Calculated properties

Formula	Symmetry	Theory	Remark	Density of states within about 0.4 eV of the Fermi energy [states/eV per atom]	Spin polarisation near the Fermi level [%]
cubic Rb4VS4	P-43m	PBEsol	doubtful	0.340	98.39